Computed values

Calculations on a Si dangling bond (backed by two Si and one Ge, a centre of the Pb family) near the interface of SiO2 on Si0.75Ge0.25(001) strained to Si (0.9 Å into the Si0.75Ge0.25 from interface 1, total charge 0, reaction: Si• + HF → Si-F + H) with RPBE (remark: one path at one site in one model; the released atom ends up bonded, not free; not checked against measurements) yield an ETS − EIS of 1.37 eV.
Calculations on a regular Si-Si bond near the interface of SiO2 on Si(001) (0.2 Å into the amorphous SiO2 from interface 2, total charge 0, reaction: Si-Si + HF → Si-F + H-Si) with r2SCAN+rVV10 (remark: one path at one site in one model; not checked against measurements) yield an ETS − EIS of 0.86 eV, a reverse barrier of 2.11 eV and a reaction energy, ΔE of -1.26 eV.
With RPBE, we obtain for a silicon dangling bond with three carbon back bonds near the interface between SiO2 and the polar surfaces of 4H-SiC (0.8 Å into the 4H-SiC from interface 1, the Si face, (0001), of 4H-SiC against SiO2, total charge 0, reaction: Si-H + HCl → Si-Cl + H2) (remark: one path at one site in one model; not checked against measurements) an ETS − EIS of 1.29 eV, a reverse barrier of 1.11 eV and a reaction energy, ΔE of 0.19 eV.